Simulation summary

Compound; Symmetry; System; Functional; Remark; Binding energy (positive if they attract) [eV]
hexagonal Ru; P6_3/mmc; B-C pair (interstitial B and interstitial C), 96-site cell, pair separation 1.78 Å, 3 common host neighbours, B with 6 and C with 6 Ru neighbours; RPBE on rescaled r2SCAN geometries; "not checked against measurements; may not be converged with the cell's size"; -0.209
cubic Mo; Im-3m; F-F pair (F off-centre on a vacant Mo site), 108-atom supercell, F–F distance 2.20 Å, site separation 2.73 Å, no common host neighbours, both F coordinated by 3 Mo; PBEsol on rescaled r2SCAN geometries; "the same calculation in r2SCAN missed its lab check on indium's pairs in Cu and Ag; may include binding to the vacancy beside F; the interaction reaches far, so further shells and periodic images may matter"; 1.456
orthorhombic Ni1 Si1; Pnma; C-N pair (C off-centre on a vacant Ni site and N off-centre on a vacant Ni site), MnP type structure, 96-site supercell, 2.80 Å apart, on lattice sites 2.65 Å apart, sharing no host neighbours, C beside 4 Si, N beside 3 Si and 1 Ni; DFT-r2SCAN; "not checked against measurements; may include binding to the vacancies beside the guests; the interaction reaches far, so further shells and periodic images may matter"; 1.277